[RPBE+D4] coincidence interface of Pnma NiSi(010) with two sheets of graphene, matched at 4:21 surface cells, rotated by 12.6°, graphene strained by 2.4% and 1% (remark: not checked against measurements; an idealized interface; a lower structure may exist): energy per unit area to cleave the NiSi just behind its interfacial layer = 3.90 J m-2